Computed values

HSE06 hybrid DFT run on alpha-Al2O3, pair made of substitutional carbon on the aluminum site and substitutional zinc on the aluminum site, charge +3, spin 3/2, about C3 symmetry, nucleus: O with 3 Al at 1.86 to 1.94 Å, with the most spin, mean of 3 alike (remark: a state with opposed spins is lower; the ground state is unsure) finished: net p spin on the atom (in its PAW sphere) = 0.632 electrons
HSE06 hybrid DFT run on monoclinic ZrO2, pair made of substitutional magnesium on the zirconium site and substitutional tantalum on the zirconium site, charge 0, spin 1/2, about C1 symmetry, nucleus: O with 2 Zr at 2.02 Å and 1 Mg at 2.12 Å, 2.73 Å from the atom with the most spin (remark: this charge is never the stable one) finished: net p spin on the atom (in its PAW sphere) = 0.028 electrons